At the DD-PBE0 on HSE06 geometries level, interstitial Mo in wurtzite GaN [P63mc] (charge +2, spin 1, about Cs symmetry, nucleus: Ga with 4 N at 1.91 to 1.99 Å, 3.87 Å from the atom with the most spin, mean of 2 alike) (remark: the isotropic part lacks core polarization) shows an isotropic ⁶⁹Ga hyperfine coupling a of 6.74 MHz and an axial ⁶⁹Ga hyperfine coupling b (A∥ = a + 2b) of 0.57 MHz.

At the hybrid DFT (HSE06) level, substitutional tantalum on the gallium site in cubic GaAs (charge +1, spin 1/2, about D2d symmetry, nucleus: Ga with 4 As at 2.45 to 2.50 Å, 4.04 Å from the atom with the most spin, mean of 4 alike) (remark: the isotropic part lacks core polarization) shows an isotropic ⁶⁹Ga hyperfine coupling a of 3.73 MHz and an axial ⁶⁹Ga hyperfine coupling b (A∥ = a + 2b) of -0.81 MHz.

According to PBEsol on HSE06 geometries, a defect pair of an interstitial lithium atom and substitutional carbon on the oxygen site in β-Ga$_{2}$O$_{3}$ (charge 0, spin 1/2, on the O site with 4 Ga at a mean 2.01 Å, about C1 symmetry, nucleus: Ga with 5 O at 1.89 to 2.14 Å, 1 C at 2.00 Å and 1 Li at 2.27 Å, 2.0 Å from the atom with the most spin) (remark: this charge is never the stable one; the isotropic part lacks core polarization) has an isotropic ⁶⁹Ga hyperfine coupling a of -113 MHz and an axial ⁶⁹Ga hyperfine coupling b (A∥ = a + 2b) of 2.50 MHz.